First-principles data

Task: estimate the r²SCAN result for Cu<sub>5</sub>SrGe<sub>2</sub> (Immm, no. 71).
Answer: partial DOS of Sr 4d states at E<sub>F</sub> per eV and Sr atom 0.44, partial DOS of Cu 3d states at E<sub>F</sub> per eV and Cu atom 0.12, partial DOS of Ge 4s states at E<sub>F</sub> per eV and Ge atom 0.040 and partial DOS of Ge 4p states at E<sub>F</sub> per eV and Ge atom 0.56

Q: What does r²SCAN give for In<sub>3</sub>Ti<sub>2</sub>Zr<sub>3</sub> (P6<sub>3</sub>/mcm, no. 193)?
A: The partial DOS of Zr 4d states at E<sub>F</sub> per eV and Zr atom is 0.87, the partial DOS of Ti 3d states at E<sub>F</sub> per eV and Ti atom is 0.85, the partial DOS of In 5s states at E<sub>F</sub> per eV and In atom is 0.005 and the partial DOS of In 5p states at E<sub>F</sub> per eV and In atom is 0.16.

Task: estimate the r²SCAN result for Ag<sub>6</sub>PtPd<sub>5</sub> (Immm, no. 71).
Answer: partial DOS of Pd 4d states at E<sub>F</sub> per eV and Pd atom 0.39, partial DOS of Pt 5d states at E<sub>F</sub> per eV and Pt atom 0.52 and partial DOS of Ag 4d states at E<sub>F</sub> per eV and Ag atom 0.060

Q: What does r²SCAN give for SnTiSc<sub>2</sub>N (P4/mmm, no. 123)?
A: The partial DOS of Sc 3d states at E<sub>F</sub> per eV and Sc atom is 0.50, the partial DOS of Ti 3d states at E<sub>F</sub> per eV and Ti atom is 0.85, the partial DOS of Sn 5s states at E<sub>F</sub> per eV and Sn atom is 0.009, the partial DOS of Sn 5p states at E<sub>F</sub> per eV and Sn atom is 0.098 and the partial DOS of N 2p states at E<sub>F</sub> per eV and N atom is 0.061.

Task: estimate the r²SCAN result for L12 Ir<sub>3</sub>Nb.
Answer: partial DOS of Nb 4d states at E<sub>F</sub> per eV and Nb atom 0.16 and partial DOS of Ir 5d states at E<sub>F</sub> per eV and Ir atom 0.32

Task: estimate the r²SCAN result for Zn<sub>3</sub>Cu<sub>2</sub>Sc<sub>3</sub> (P-62m, no. 189).
Answer: partial DOS of Sc 3d states at E<sub>F</sub> per eV and Sc atom 1.15, partial DOS of Cu 3d states at E<sub>F</sub> per eV and Cu atom 0.090 and partial DOS of Zn 3d states at E<sub>F</sub> per eV and Zn atom 0.009

Q: What does r²SCAN give for Ir<sub>3</sub>Co<sub>3</sub>Cr<sub>2</sub> (Pm, no. 6)?
A: The partial DOS of Cr 3d states at E<sub>F</sub> per eV and Cr atom is 0.58, the partial DOS of Co 3d states at E<sub>F</sub> per eV and Co atom is 0.65 and the partial DOS of Ir 5d states at E<sub>F</sub> per eV and Ir atom is 0.40.

Q: What does r²SCAN give for GaCoCu<sub>2</sub> (F-43m, no. 216)?
A: The partial DOS of Cu 3d states at E<sub>F</sub> per eV and Cu atom is 0.10, the partial DOS of Co 3d states at E<sub>F</sub> per eV and Co atom is 0.65, the partial DOS of Ga 4s states at E<sub>F</sub> per eV and Ga atom is 0.041 and the partial DOS of Ga 4p states at E<sub>F</sub> per eV and Ga atom is 0.26.

Task: estimate the r²SCAN result for Sc2NiGe2 (C2/m).
Answer: partial DOS of Sc 3d states at E<sub>F</sub> per eV and Sc atom 0.73, partial DOS of Ni 3d states at E<sub>F</sub> per eV and Ni atom 0.44, partial DOS of Ge 4s states at E<sub>F</sub> per eV and Ge atom 0.011 and partial DOS of Ge 4p states at E<sub>F</sub> per eV and Ge atom 0.18

Q: What does r²SCAN give for AuCu<sub>6</sub>Ni (P4/mmm, no. 123)?
A: The partial DOS of Ni 3d states at E<sub>F</sub> per eV and Ni atom is 0.47, the partial DOS of Cu 3d states at E<sub>F</sub> per eV and Cu atom is 0.092 and the partial DOS of Au 5d states at E<sub>F</sub> per eV and Au atom is 0.045.

Task: estimate the r²SCAN result for Pt<sub>6</sub>NiSb (Fmmm, no. 69).
Answer: partial DOS of Ni 3d states at E<sub>F</sub> per eV and Ni atom 1.63, partial DOS of Pt 5d states at E<sub>F</sub> per eV and Pt atom 0.78, partial DOS of Sb 5s states at E<sub>F</sub> per eV and Sb atom 0.079 and partial DOS of Sb 5p states at E<sub>F</sub> per eV and Sb atom 0.18

Q: What does r²SCAN give for Sc5IrGa2 (I4/mcm)?
A: The partial DOS of Sc 3d states at E<sub>F</sub> per eV and Sc atom is 0.75, the partial DOS of Ir 5d states at E<sub>F</sub> per eV and Ir atom is 0.27, the partial DOS of Ga 4s states at E<sub>F</sub> per eV and Ga atom is 0.007 and the partial DOS of Ga 4p states at E<sub>F</sub> per eV and Ga atom is 0.27.

Task: estimate the r²SCAN result for DyRh₂Si₂ (I4/mmm).
Answer: partial DOS of Dy 5d states at E<sub>F</sub> per eV and Dy atom 0.67, partial DOS of Rh 4d states at E<sub>F</sub> per eV and Rh atom 0.39 and partial DOS of Si 3p states at E<sub>F</sub> per eV and Si atom 0.24

Task: estimate the r²SCAN result for Cu<sub>2</sub>Ni<sub>5</sub>Co<sub>2</sub> (C2/m, no. 12).
Answer: partial DOS of Co 3d states at E<sub>F</sub> per eV and Co atom 0.93, partial DOS of Ni 3d states at E<sub>F</sub> per eV and Ni atom 0.77 and partial DOS of Cu 3d states at E<sub>F</sub> per eV and Cu atom 0.21

Task: estimate the r²SCAN result for CaBe2Ge2-type UCo₂P₂.
Answer: partial DOS of U 6d states at E<sub>F</sub> per eV and U atom 0.24, partial DOS of U 5f states at E<sub>F</sub> per eV and U atom 0.93, partial DOS of Co 3d states at E<sub>F</sub> per eV and Co atom 0.30 and partial DOS of P 3p states at E<sub>F</sub> per eV and P atom 0.12

Q: What does r²SCAN give for GaPtNb<sub>6</sub> (I4/mmm, no. 139)?
A: The partial DOS of Nb 4d states at E<sub>F</sub> per eV and Nb atom is 0.85, the partial DOS of Pt 5d states at E<sub>F</sub> per eV and Pt atom is 0.53, the partial DOS of Ga 4s states at E<sub>F</sub> per eV and Ga atom is 0.045 and the partial DOS of Ga 4p states at E<sub>F</sub> per eV and Ga atom is 0.53.

Task: estimate the r²SCAN result for Sc2CoSb (P21/m).
Answer: partial DOS of Sc 3d states at E<sub>F</sub> per eV and Sc atom 0.052, partial DOS of Co 3d states at E<sub>F</sub> per eV and Co atom 0.054, partial DOS of Sb 5s states at E<sub>F</sub> per eV and Sb atom 0.002 and partial DOS of Sb 5p states at E<sub>F</sub> per eV and Sb atom 0.021

Task: estimate the r²SCAN result for Mg<sub>6</sub>Sr<sub>5</sub>Ba (Cmmm, no. 65).
Answer: partial DOS of Ba 5d states at E<sub>F</sub> per eV and Ba atom 1.25 and partial DOS of Sr 4d states at E<sub>F</sub> per eV and Sr atom 1.02

Q: What does r²SCAN give for V4CrNi (P4/mmm)?
A: The partial DOS of V 3d states at E<sub>F</sub> per eV and V atom is 0.78, the partial DOS of Cr 3d states at E<sub>F</sub> per eV and Cr atom is 0.67 and the partial DOS of Ni 3d states at E<sub>F</sub> per eV and Ni atom is 0.84.

Task: estimate the r2SCAN+rVV10 result for NiCaSr (P2<sub>1</sub>/m, no. 11).
Answer: partial DOS of Sr 4d states at E<sub>F</sub> per eV and Sr atom 0.58, partial DOS of Ca 3d states at E<sub>F</sub> per eV and Ca atom 0.30 and partial DOS of Ni 3d states at E<sub>F</sub> per eV and Ni atom 0.72

Q: What does r²SCAN give for PtSc<sub>3</sub>C (Imma, no. 74)?
A: The partial DOS of Sc 3d states at E<sub>F</sub> per eV and Sc atom is 1.04, the partial DOS of Pt 5d states at E<sub>F</sub> per eV and Pt atom is 0.16 and the partial DOS of C 2p states at E<sub>F</sub> per eV and C atom is 0.14.

Q: What does r²SCAN give for Ga<sub>4</sub>Pt<sub>2</sub>Ba (Immm, no. 71)?
A: The partial DOS of Ba 5d states at E<sub>F</sub> per eV and Ba atom is 0.30, the partial DOS of Pt 5d states at E<sub>F</sub> per eV and Pt atom is 0.25, the partial DOS of Ga 4s states at E<sub>F</sub> per eV and Ga atom is 0.038 and the partial DOS of Ga 4p states at E<sub>F</sub> per eV and Ga atom is 0.30.

Task: estimate the r²SCAN result for Pu3CSb (Pm-3m).
Answer: partial DOS of Pu 6d states at E<sub>F</sub> per eV and Pu atom 0.33, partial DOS of Pu 5f states at E<sub>F</sub> per eV and Pu atom 2.74, partial DOS of C 2p states at E<sub>F</sub> per eV and C atom 0.052, partial DOS of Sb 5s states at E<sub>F</sub> per eV and Sb atom 0.050 and partial DOS of Sb 5p states at E<sub>F</sub> per eV and Sb atom 0.25

Task: estimate the r²SCAN result for ZnRuLa<sub>2</sub> (P2<sub>1</sub>/m, no. 11).
Answer: partial DOS of La 5d states at E<sub>F</sub> per eV and La atom 0.90, partial DOS of La 4f states at E<sub>F</sub> per eV and La atom 0.083, partial DOS of Ru 4d states at E<sub>F</sub> per eV and Ru atom 0.39 and partial DOS of Zn 3d states at E<sub>F</sub> per eV and Zn atom 0.010